At the PET-MAD-S 1.6 (machine-learned potential) level, a (311) slab of fluorite CaF2 (9.8 Å slab) shows an E_surf of 1.11 J/m2. Experimentally, CaF2 (fluorite, Fm-3m) has a surface energy of 0.45 J/m² (controlled cleavage).
According to r2SCAN+SOC, the (001) surface of CaMg4Au2 (space group P42/mnm) (4.4 Å film) (remark: doubtful: it includes the strain energy of another functional's geometry) has an E_surf of 0.91 J/m2.
At the DFT (PBEsol) level, the (100) surface of TaCo2Ni (space group I-4m2) (9.0 Å film) shows an E_surf of 3.17 J/m2.
According to r2SCAN meta-GGA, a (110) slab of YInBi2 (space group P4/mmm, #123) (8.8 Å slab) has an E_surf of 0.48 J/m2.
According to HSE06 hybrid DFT, a (11-20) slab of Pd4Cu3Al2 (space group P-3m1, #164) (8.4 Å slab) (remark: doubtful: it includes the strain energy of another functional's geometry) has an E_surf of 1.52 J/m2.
At the r2SCAN+D3(BJ) level, the (001) surface of BiBO3 (space group P21/c) (7.9 Å film) shows an E_surf of 0.66 J/m2.
According to EAM (force field), a (010) slab of Fe6PdNi5 (space group Cmmm, #65) (5.3 Å slab) has an E_surf of 1.70 J/m2.
According to SevenNet-0 (machine-learned potential), the (10-11) surface of Eu2O2S (space group P-3m1) (5.9 Å film) has an E_surf of 0.94 J/m2.
According to SevenNet-l3i5 (machine-learned potential), a (010) slab of InBiS2 (space group C2/m, #12) (5.6 Å slab) has an E_surf of 0.28 J/m2.
According to DFT (PBEsol), a (110) slab of MgAgBi (space group F-43m, #216) (7.0 Å slab) has an E_surf of 0.63 J/m2.
At the WC level, the (010) surface of ZnGePAs (space group Cc) (15.7 Å film) (remark: doubtful: it includes the strain energy of another functional's geometry) shows an E_surf of 0.78 J/m2.
At the HSE06 hybrid DFT level, a (100) slab of SrZn2AlSi (space group I4mm, #107) (4.2 Å slab) (remark: doubtful: it includes the strain energy of another functional's geometry) shows an E_surf of 0.93 J/m2.
At the DFT (PBEsol) level, a (11-20) slab of TaNbW4 (space group P-3m1, #164) (4.5 Å slab) shows an E_surf of 3.21 J/m2.
At the BEEF-vdW level, the (100) surface of Ba2Cu2Cd2S5 (space group C2/m) (19.9 Å film) (remark: doubtful: it includes the strain energy of another functional's geometry) shows an E_surf of 0.51 J/m2.
According to r2SCAN meta-GGA, the (100) surface of LiMgBN2 (space group I-4m2) (3.8 Å film) has an E_surf of 0.73 J/m2.
According to BLYP, the (110) surface of RhPdZnAl (space group P4mm) (4.3 Å film) (remark: doubtful: it includes the strain energy of another functional's geometry) has an E_surf of 1.10 J/m2.